Formula	Space group	System	Method	Remark	Result
TaCr2C2	R-3m	-	r²SCAN	-	volume 10.5 Å³ per atom
BaHfSe3	P63/mmc	-	LDA	doubtful: it includes the strain energy of another functional's geometry	formation energy -1.60 eV per atom
Gd2MoO6	I-42m	at 12 GPa	r²SCAN	-	magnetic moment 1.56 μB per atom
La2RhPdB2N2	P-4m2	-	PET-OMat-S (machine-learned potential)	without LO-TO splitting	highest zone-center phonon 1008 cm⁻¹
ErSeI	Pmmn	biaxially strained by -0.5% in the (001) plane	rVV10	not the ground state	density of states within about 0.2 eV of the Fermi level 1.601 states/eV per atom; spin polarisation near the Fermi level -82.40 %; largest spin moment on one atom 2.766 μB; energy relative to the unstrained cell 0.239 meV/atom; mean in-plane stress, positive in tension -0.336 GPa
GaS	R-3m	under 2 GPa	HSE06+D3	-	change in volume -6.616 %
Fe5In	Cmmm	-	HSE	-	density of states within about 0.2 eV of the Fermi level 0.352 states/eV per atom; spin polarisation near the Fermi level -34.80 %; largest spin moment on one atom 3.137 μB
Hf2ZrVMn2Si4	Cm	+2.4% uniaxial strain along [010], other dimensions held	HSE	-	calculated band gap 0.00 eV